Computed values

## a-SiO2 with 4.1 surface OH sites per nm², band of the umbrella of CH3 bonded to C (one mode per cell) at the reacting site before the step O-H* + O-Si(nPr)Cl2* → (O)2Si(nPr)Cl* + HCl (earlier: Si(nPr)Cl3 binds at O-H and loses Cl as HCl), 1.5 nm² cell
PBEsol results
remark: not checked against measurements; one small patch, and a learned potential made the glass; rough, from few k-points
integrated IR absorption intensity per cell, summed over both in-plane polarisations: 11 km/mol

## hydroxylated monoclinic ZrO2 (-111) facet with 4.5 μ-OH groups per nm², F atom (bonded to H, and to Zr of the surface; donating an H bond to O) of intact adsorbed HF, coverage 0.75 per nm²
HSE06 ΔSCF on r²SCAN+rVV10 geometries results
remark: its lab check passed, but had no case like this; at best metastable, as a reacted form is lower
F 1s BE (vs. E_vac of the adsorbate-free surface, one-point calibration to experiment): 690.19 eV

## amorphous Ga-Zn mixed oxide with a molar Ga-to-Zn ratio of 1:2, Ga atom (neighbours O at 1.85, 1.87 and 1.88 Å; H at 1.65 Å; nearest metal Zn at 2.97 Å; 1.65 Å from the defect) at an O vacancy holding two H (charge +2; as one H on metal and a hydroxyl; the missing O was bonded to 1 Ga and 3 Zn; nearest metals Ga at 1.7 Å, Zn at 2.1 Å, Zn at 2.3 Å, Zn at 2.9 Å and Ga at 3.4 Å)
r2SCAN results
remark: such values missed their lab check; a learned potential made the glass
gallium-71 quadrupolar coupling C_Q: -11.7 MHz
EFG tensor asymmetry: 0.62

## antipolar orthorhombic (Pbca) Hf0.5Zr0.5O2 with Se on 6.25% of the anion sites, stress-free, one quasi-random Hf16Zr16O60Se4 cell
HSE06 on r²SCAN+rVV10 geometries results
remark: not checked against measurements; the antipolar phase is strongly distorted
shift of the highest occupied level from its position in the polar Pca2_1 phase, using anion alignment: 0.33 eV
ΔE_C relative to the polar Pca21 phase (aligned at the anions): -0.01 eV

## amorphous In-Ga mixed oxide with a molar In-to-Ga ratio of 2:1, O atom (of a hydroxyl; neighbours Ga at 1.95 Å (which has 5 O), Ga at 2.03 Å (6 O), In at 2.32 Å (5 O); H at 0.994 Å; 0.99 Å from the defect) at interstitial H (charge +1; as a hydroxyl; nearest metals Ga at 2.5 Å, Ga at 2.6 Å, Ga at 2.6 Å, In at 2.8 Å and In at 2.9 Å)
r²SCAN with half a core hole results
remark: such values missed their lab check; a learned potential made the glass
defect-induced shift of the same atom's O K-edge onset: 2.03 eV
defect-induced shift of the same atom's O K-edge absorption centroid: 1.62 eV

## F-terminated m-HfO2(-111) (18.3 F nm⁻²), surface Hf atom (bonded to 3 O and 4 F, and to F of the adsorbate; 2.2 Å below the adsorbate-free surface's top heavy atom) beside intact adsorbed SiF4, coverage 0.76 per nm²
r²SCAN on r²SCAN+rVV10 geometries results
remark: the surface is metastable, as it has a lower form
ground-state QTAIM charge of Hf: 2.71 e
Bader charge on Hf in the core-hole state, including the charge of the hole: 2.91 e

## pristine Ge(100) in the p(2×2) asymmetric-dimer structure, band of the Ge-Cl stretch of Cl bonded to Ge (one mode per cell) at the reacting site before the step MoO2Cl* → MoO2* + Cl* (earlier: MoO2Cl2 dissociates at its bond to Cl), 1.3 nm² cell
r²SCAN+rVV10 results
ν̃_harm: 377 1/cm

## gaseous TiCl3(hmds), name: (bis(trimethylsilyl)amido)trichlorotitanium
ωB97M-V without VV10//ωB97X-D3(BJ) results
molecular dipole moment: 4.09 D